First-principles data

## A15 Nb3Au
HISS results
DOS within ~0.4 eV of EF: 0.967 states/eV per atom

## HfIr4Al3 (space group P4/mmm, No. 123), neutral Al(Hf), supercell size: 32 atoms
HSE06 results
DOS within ~0.4 eV of EF: 0.223 states/eV per atom